Calculated properties

CCSD(T)//ωB97X-D3(BJ) predicts that the gas-phase dissociative ionization e⁻ + NbCl4(NHMe) → NbCl4 + NHMe⁺ (rearranged) + 2 e⁻ (remark: not checked against measurements; some of this molecule's thresholds have a large triples correction) has a thermodynamic threshold energy at 0 K of 8.74 eV.

r2SCAN gives In-site-doped In₂O₃ (Ia-3) with [Zr]/([Zr] + [In]) = 1.56% (4.8×10²⁰ cm⁻³) (periodic supercell, dopant charge state q = 0, site next to 6 O, undoped r2SCAN cell parameters, site point group 2, SOC not included) (remark: the same calculation in HSE06 missed its lab check; another form is close in energy, and other methods may prefer it) a ΔE_BM (pristine host, rigid-band model, equal electron density) of 0.854 eV, a m*_opt (undoped host, rigid bands, same electron concentration) of 0.329 m_0 and a bare plasma frequency ω_p of the pristine host under rigid-band n-type doping to the same carrier density of 1.41 eV.

HSE06 on r2SCAN geometries predicts that a Ga atom (bonded to 5 O; 3.97 Å from the defect) at interstitial H (charge -1; as H on metal; nearest metals Ga at 1.6 Å, In at 1.9 Å, Ga at 2.9 Å, Ga at 3.3 Å and In at 3.6 Å) in amorphous In-Ga oxide (In:Ga = 1:2) (remark: such values missed their lab check; a learned potential made the glass; usually not the lowest form at this charge) has a ⁷¹Ga quadrupolar coupling constant C_Q of 13.2 MHz.

RPBE ΔSCF on r2SCAN+rVV10 geometries predicts that an S atom (bonded to 4 F, and to Ir of the surface) of intact adsorbed SF4 on p(2×2)-O/Ir(111) (0.25 ML, fcc hollow) (surface coverage 0.98 nm⁻²) (remark: its lab check passed, but had no case like this; at best metastable, as a reacted form is lower) has an E_B(S 2p3/2) (E_F = 0, calibrated to one experimental line) of 168.13 eV.

DD-PBE0 on HSE06 geometries predicts that the niobium–yttrium complex (Nb_Zr–Y_Zr) in monoclinic ZrO₂ (-1 charge state, S = 1/2, symmetry close to C1) has a combined contribution of all niobium atoms to the net spin magnetisation of 0.75 electrons, a combined contribution of all oxygen atoms to the net spin magnetisation of 0.20 electrons, a combined contribution of all yttrium atoms to the net spin magnetisation of 0.00 electrons and a combined contribution of all zirconium atoms to the net spin magnetisation of 0.06 electrons.

r2SCAN gives fluorine incorporated on the oxygen sublattice in corundum (Al₂O₃) (M_tot = 0 μ_B at q = +1, M_tot = 1 μ_B at q = 0) (remark: one charge is never the lowest (negative U); one charge would lose its carrier to a band) an offset ΔQ of the potential energy curve minima for charge states +1 and 0 of 2.59 amu^½ Å and a ΔR_max between charge states +1 and 0 of 0.46 Å.

r2SCAN ΔSCF gives an O atom (neighbours Ga at 1.84 Å (which has 4 O), Ga at 2.05 Å (5 O), In at 2.21 Å (6 O), In at 2.43 Å (6 O); 2.68 Å from the defect) at an O vacancy (charge 0; the missing O was bonded to 1 In and 2 Ga; nearest metals Ga at 1.5 Å, In at 2.1 Å, Ga at 2.1 Å, In at 3.0 Å and In at 3.5 Å) in a-InGaO (In:Ga = 2:1) (remark: not checked against measurements; a learned potential made the glass) an oxygen 1s core-level binding energy minus its mean value in the film without defects of 0.67 eV.

RPBE-D3//r2SCAN+rVV10 predicts that SiMe3Cl adsorbed on α-cristobalite SiO2(101) with 4.9 OCH3 per nm² (molecular adsorption, coverage 0.61 nm⁻²) (remark: not checked against measurements; distant slab atoms move, so it may depend on the cell's size) has an adsorbate binding energy E_b (more negative = stronger binding) of -0.41 eV.

r2SCAN + harmonic transition-state theory gives an Ga3≡N• dangling bond near the Al2SiO5/GaN(0001) interface (1.0 Å into the GaN from interface 2, the N face, (000-1), of GaN against Al2SiO5, total charge 0, reaction: N-H + H′2 → N-H′ + HH′) (remark: one path at one site in one model; only H's modes are counted; no tunnelling; not checked against measurements) a forward kinetic isotope effect, k_H/k_D, at 125 °C of 3.2, a forward kinetic isotope effect, k_H/k_D, at 400 °C of 2.6, a ratio of reverse rate constants for H and D, k_r(H)/k_r(D), at 125 °C of 3.2 and a ratio of reverse rate constants for H and D, k_r(H)/k_r(D), at 400 °C of 2.6.

r2SCAN+rVV10 on r2SCAN geometries predicts that an extra Ga atom in amorphous SiBCN with 8% H (charge +1, mean over cells) (remark: not checked against measurements; the glass is a bond-switching model; the guest binds to a flaw of the glass in some cells) has an E_m for migration 10 Å away from the lowest-energy site of 1.83 eV.

LAK with a full core hole on r2SCAN geometries gives an O atom (of a hydroxyl; neighbours Ga at 1.84 Å (which has 4 O), Zn at 2.02 Å (5 O); H at 0.983 Å; 0.98 Å from the defect) at interstitial H (charge +1; as a hydroxyl; nearest metals Ga at 2.4 Å, Zn at 2.5 Å, In at 2.9 Å, Zn at 3.0 Å and Ga at 3.3 Å) in a-InGaZnO₄ (cooling rate 3 K/ps) (broadened by 1 eV, energy scale aligned to the experimental peak of ZnO) (remark: such values missed their lab check; a learned potential made the glass) an O K-edge onset energy (σ = 0.25 Mb) of 533.94 eV, a center of mass of the O K-edge XAS spectrum between 528 and 548 eV of 539.57 eV, a 1st peak energy in O K-XANES (of 2 peaks) of 536.9 eV and an energy position of oxygen K-edge XANES peak 2 of 2 of 545.3 eV.

r2SCAN predicts that an O atom (bonded to 2 Ga and 1 Zn at 1.80 to 1.95 Å) in a-GaZnO (Ga:Zn = 5:1) (quenched structure 7, no defects) (remark: such values missed their lab check; a learned potential made the glass) has a nuclear quadrupole coupling constant C_Q of ¹⁷O of 4.25 MHz and an EFG tensor asymmetry of 0.49.

HSE06 on r2SCAN geometries predicts that an O atom (bonded to 3 Ga; 2.21 Å from the defect) at interstitial H (charge -1; as a hydroxyl; nearest metals Ga at 2.4 Å, Ga at 2.6 Å, Ga at 2.8 Å, Ga at 2.8 Å and Ga at 2.9 Å) in Ga₂O₃ with an amorphous structure (remark: such values missed their lab check; a learned potential made the glass; metals trap two of the electrons) has a nuclear quadrupole coupling constant C_Q of ¹⁷O of 4.88 MHz.

RPBE at r2SCAN's lattice gives a vacancy of Zr next to interstitial H in ZrSiO4 (I41/amd) (charge -1, C1 symmetry, local vibrational mode: the highest of 3, mainly a stretch of O-H) a harmonic wavenumber of 3441 1/cm.

r2SCAN ΔSCF predicts that an In atom (neighbours O at 2.10, 2.12, 2.18, 2.21, 2.24 and 2.27 Å; nearest metal Zn at 3.14 Å; 3.05 Å from the defect) at interstitial H (charge +1; as a hydroxyl; nearest metals In at 2.6 Å, In at 2.7 Å, In at 2.8 Å, Zn at 3.0 Å and In at 3.1 Å) in a-InZnO (In:Zn = 1:1) (remark: not checked against measurements; a learned potential made the glass; without the cell's charged background, about 0.2 eV higher per unit of positive charge) has an indium 3d core-level binding energy minus its mean value in the film without defects of 0.14 eV.

r2SCAN+rVV10 gives an N atom (bonded to N and O, and to Co of the surface) of intact adsorbed N2O on clean (0001) surface of cobalt (surface coverage 1.19 nm⁻²) (remark: at best metastable, as a reacted form is lower) a nitrogen–nitrogen bond length of 1.30 Å, a bond distance R(N–O) of 1.37 Å, a d(N–Co_surf) of 2.09 Å and a Δz above the uppermost heavy atom of the adsorbate-free surface of 2.0 Å.